At the r²SCAN level, Ge2WO5 (space group P21/c) shows a modulus of rigidity (G) of 9 GPa and a Young's modulus of 22 GPa.

According to r²SCAN, tribarium silicate (space group I4/mcm) has a LTC in the direction of easiest heat flow at 300 K from the phonon Boltzmann equation at the r2SCAN level of 1.47 W/m-K.